r2SCAN meta-GGA predicts that NiPdPtIn (F-43m) has an electrons per atom (filled shells, In 5s) of 1.1, a band centre from the Fermi level (filled shells, In 5s) of -6.74 eV, an electrons per atom (filled shells, In 5p) of 2.2 and a band centre from the Fermi level (filled shells, In 5p) of -4.06 eV.
r2SCAN meta-GGA predicts that LaScIr2Ga2 (P-3m1) has an electrons per atom (filled shells, La 5d) of 2.0, a band centre from the Fermi level (filled shells, La 5d) of -2.38 eV, an electrons per atom (filled shells, La 4f) of 0.2, a band centre from the Fermi level (filled shells, La 4f) of -1.56 eV, an electrons per atom (filled shells, Sc 3d) of 1.8 and a band centre from the Fermi level (filled shells, Sc 3d) of -2.51 eV.
r2SCAN+U gives SrMgMn(PO4)2 (P-1) an electrons per atom (filled shells, Mn 3d) of 5.2, a band centre from the valence band top (filled shells, Mn 3d) of -2.18 eV, an electrons per atom (filled shells, P 3p) of 1.0, a band centre from the valence band top (filled shells, P 3p) of -6.19 eV, an electrons per atom (filled shells, O 2p) of 5.1 and a band centre from the valence band top (filled shells, O 2p) of -3.94 eV.
r2SCAN+rVV10 gives RbTb2Ag3Te5 (Cmcm) an electrons per atom (filled shells, Rb 4p) of 6.0, a band centre from the valence band top (filled shells, Rb 4p) of -11.52 eV, an electrons per atom (filled shells, Ag 4d) of 9.9, a band centre from the valence band top (filled shells, Ag 4d) of -4.46 eV, an electrons per atom (filled shells, Tb 5d) of 2.0 and an electrons per atom (filled shells, Te 5s) of 1.8.
r2SCAN+U+rVV10 predicts that TlFe2AuCl8 (P-1) has an electrons per atom (filled shells, Tl 6s) of 2.0, a band centre from the valence band top (filled shells, Tl 6s) of -3.21 eV, an electrons per atom (filled shells, Tl 6p) of 0.7, an electrons per atom (filled shells, Fe 3d) of 5.8, a band centre from the valence band top (filled shells, Fe 3d) of -5.73 eV and an electrons per atom (filled shells, Au 5d) of 9.6.
r2SCAN+rVV10 gives Tl9CmTe6 (I4/m) an electrons per atom (filled shells, Tl 6s) of 1.8, a band centre from the valence band top (filled shells, Tl 6s) of -5.17 eV, an electrons per atom (filled shells, Tl 6p) of 1.2, an electrons per atom (filled shells, Cm 6d) of 1.9, an electrons per atom (filled shells, Cm 5f) of 7.2 and a band centre from the valence band top (filled shells, Cm 5f) of -3.70 eV.
r2SCAN meta-GGA predicts that Tm2Fe2Si2C (C2/m) has an electrons per atom (filled shells, Tm 5d) of 2.2, an electrons per atom (filled shells, Fe 3d) of 6.9, a band centre from the Fermi level (filled shells, Fe 3d) of -2.37 eV, an electrons per atom (filled shells, Si 3p) of 3.0, a band centre from the Fermi level (filled shells, Si 3p) of -3.32 eV and an electrons per atom (filled shells, C 2p) of 3.3.
r2SCAN+rVV10 predicts that K(NH3)2Cl (C2/c) has an electrons per atom (filled shells, Cl 3p) of 5.7 and a band centre from the valence band top (filled shells, Cl 3p) of -0.48 eV.
r2SCAN+rVV10 predicts that Ca3CeTh2P6 (C2/m) has an electrons per atom (filled shells, Ce 5d) of 2.3, an electrons per atom (filled shells, Ce 4f) of 1.0, a band centre from the valence band top (filled shells, Ce 4f) of -0.55 eV, an electrons per atom (filled shells, Th 6d) of 2.5, an electrons per atom (filled shells, Th 5f) of 0.5 and a band centre from the valence band top (filled shells, Th 5f) of -0.87 eV.
r2SCAN meta-GGA gives Sr2Cu3InGa4 (P-4m2) an electrons per atom (filled shells, Ga 4s) of 1.3, a band centre from the Fermi level (filled shells, Ga 4s) of -6.12 eV, an electrons per atom (filled shells, Ga 4p) of 2.6 and a band centre from the Fermi level (filled shells, Ga 4p) of -2.41 eV.
r2SCAN+U gives LaCoB5O10 (P21/c) an electrons per atom (filled shells, B 2p) of 1.1, a band centre from the valence band top (filled shells, B 2p) of -5.70 eV, an electrons per atom (filled shells, O 2p) of 4.9 and a band centre from the valence band top (filled shells, O 2p) of -3.53 eV.
r2SCAN meta-GGA gives Nb2TeO8 (C2/m) an electrons per atom (filled shells, Nb 4d) of 2.6, a band centre from the valence band top (filled shells, Nb 4d) of -3.26 eV, an electrons per atom (filled shells, Te 5s) of 0.6, a band centre from the valence band top (filled shells, Te 5s) of -9.41 eV, an electrons per atom (filled shells, Te 5p) of 1.1 and a band centre from the valence band top (filled shells, Te 5p) of -5.70 eV.
r2SCAN meta-GGA gives TiTaC (P3m1) an electrons per atom (filled shells, Ti 3d) of 2.8, a band centre from the Fermi level (filled shells, Ti 3d) of -2.02 eV, an electrons per atom (filled shells, Ta 5d) of 3.9, a band centre from the Fermi level (filled shells, Ta 5d) of -2.64 eV, an electrons per atom (filled shells, C 2p) of 3.3 and a band centre from the Fermi level (filled shells, C 2p) of -3.97 eV.
r2SCAN meta-GGA predicts that ordered Ba0.5Ca0.5Cu5 (Pmmm) has an electrons per atom (filled shells, Ba 5p) of 6.0, a band centre from the Fermi level (filled shells, Ba 5p) of -13.56 eV, an electrons per atom (filled shells, Cu 3d) of 9.8 and a band centre from the Fermi level (filled shells, Cu 3d) of -3.10 eV.
r2SCAN meta-GGA gives MgNb4Ir5 (P4/mmm) an electrons per atom (filled shells, Nb 4d) of 4.1, a band centre from the Fermi level (filled shells, Nb 4d) of -2.84 eV, an electrons per atom (filled shells, Ir 5d) of 8.0 and a band centre from the Fermi level (filled shells, Ir 5d) of -3.13 eV.
r2SCAN meta-GGA gives Sc2Pt4ZnSi3 (P-4m2) an electrons per atom (filled shells, Sc 3d) of 1.8, a band centre from the Fermi level (filled shells, Sc 3d) of -2.28 eV, an electrons per atom (filled shells, Pt 5d) of 9.0, a band centre from the Fermi level (filled shells, Pt 5d) of -4.59 eV, an electrons per atom (filled shells, Zn 3d) of 9.9 and a band centre from the Fermi level (filled shells, Zn 3d) of -7.57 eV.
r2SCAN meta-GGA gives Rb2GeTe3O12 (R-3m) an electrons per atom (filled shells, Te 5s) of 0.7, a band centre from the valence band top (filled shells, Te 5s) of -10.07 eV, an electrons per atom (filled shells, Te 5p) of 1.3, a band centre from the valence band top (filled shells, Te 5p) of -5.92 eV, an electrons per atom (filled shells, O 2p) of 5.0 and a band centre from the valence band top (filled shells, O 2p) of -2.53 eV.
r2SCAN meta-GGA gives NaBaY(BO3)2 (R-3) an electrons per atom (filled shells, Ba 5p) of 5.9, a band centre from the valence band top (filled shells, Ba 5p) of -10.69 eV, an electrons per atom (filled shells, Y 4d) of 1.2, a band centre from the valence band top (filled shells, Y 4d) of -3.18 eV, an electrons per atom (filled shells, B 2p) of 1.1 and a band centre from the valence band top (filled shells, B 2p) of -4.09 eV.
r2SCAN meta-GGA predicts that BaCa2Au4 (Immm) has an electrons per atom (filled shells, Ba 5p) of 6.0, a band centre from the Fermi level (filled shells, Ba 5p) of -13.99 eV, an electrons per atom (filled shells, Au 5d) of 9.8 and a band centre from the Fermi level (filled shells, Au 5d) of -4.58 eV.
r2SCAN+rVV10 gives C7H13CoN6 (P21/m) an electrons per atom (filled shells, Co 3d) of 7.5, a band centre from the valence band top (filled shells, Co 3d) of -1.19 eV, an electrons per atom (filled shells, C 2p) of 2.7, a band centre from the valence band top (filled shells, C 2p) of -4.03 eV, an electrons per atom (filled shells, N 2p) of 3.8 and a band centre from the valence band top (filled shells, N 2p) of -3.58 eV.
r2SCAN meta-GGA gives Sr5CaAl2O8F2 (Fmm2) an electrons per atom (filled shells, Al 3p) of 0.7, a band centre from the valence band top (filled shells, Al 3p) of -2.63 eV, an electrons per atom (filled shells, O 2p) of 5.3, a band centre from the valence band top (filled shells, O 2p) of -1.64 eV, an electrons per atom (filled shells, F 2p) of 5.8 and a band centre from the valence band top (filled shells, F 2p) of -4.64 eV.
r2SCAN meta-GGA gives TaRhPt4 (C2/m) an electrons per atom (filled shells, Ta 5d) of 3.7, a band centre from the Fermi level (filled shells, Ta 5d) of -3.76 eV, an electrons per atom (filled shells, Rh 4d) of 8.3, a band centre from the Fermi level (filled shells, Rh 4d) of -2.85 eV, an electrons per atom (filled shells, Pt 5d) of 8.9 and a band centre from the Fermi level (filled shells, Pt 5d) of -3.83 eV.
r2SCAN meta-GGA gives La2IrGa3 (Fmmm) an electrons per atom (filled shells, La 5d) of 2.0, a band centre from the Fermi level (filled shells, La 5d) of -2.26 eV, an electrons per atom (filled shells, La 4f) of 0.2, a band centre from the Fermi level (filled shells, La 4f) of -1.46 eV, an electrons per atom (filled shells, Ir 5d) of 8.0 and a band centre from the Fermi level (filled shells, Ir 5d) of -2.37 eV.
r2SCAN meta-GGA predicts that TiAl5 (P6322) has an electrons per atom (filled shells, Ti 3d) of 3.1, a band centre from the Fermi level (filled shells, Ti 3d) of -1.32 eV, an electrons per atom (filled shells, Al 3p) of 2.1 and a band centre from the Fermi level (filled shells, Al 3p) of -3.92 eV.